When the Wulff shape of non-polar orthorhombic (Pbcn) Hf0.5Zr0.5O2 (with water at a chemical potential of -1.0 eV from a free molecule's energy at 0 K, built from the faces (001), (010), (011), (100), (101), (110), (111)) is calculated with r2SCAN+rVV10 (remark: not checked against measurements), the area share of the (101) faces is 4 %.